First-principles data

Formula, Space group, Method, Result
TiZrBa2O6, Fm-3m, PET-OMat-S+D3(BJ) (machine-learned potential), lowest optical phonon frequency at Γ (imaginary shown as negative) 114.3 cm^-1
In2PAs, R-3m, DFT-PBEsol, volume per atom 21 Å³ per atom